## CMo2 (space group #164), -1.5% biaxial strain in the (10-10) plane
DFT-PBEsol results
density of states within about 0.2 eV of the Fermi level: 0.455 states/eV per atom
mean Fermi velocity: 6.554 10⁵ m/s
energy relative to the unstrained cell: 10.24 meV/atom
mean in-plane stress, positive in tension: -9.169 GPa

## LiSrP (space group P4/nmm)
DFT-PBEsol results
hole mass (harmonic mean over directions): 0.278 m_e
shear modulus (Hill average): 33.51 GPa
Young's modulus (Hill average): 81.36 GPa
elastic constant C11: 101.9 GPa
elastic constant C12: 18.70 GPa

## SrTa2Si2C (space group P4/mmm)
DFT-PBEsol results
elastic constant C33: 217.8 GPa
elastic constant C44: 80.45 GPa
Drude plasma energy (mean over directions): 2.727 eV
Drude plasma energy (in the basal plane): 3.018 eV
Drude plasma energy (along c): 2.025 eV
resistivity times mean free path, ρλ (mean over directions): 27.59 10⁻¹⁶ Ω m²

## Mg2OS (space group #59), +0.8% biaxial strain in the (001) plane
hybrid DFT (HSE06) results
computed smallest direct gap: 4.388 eV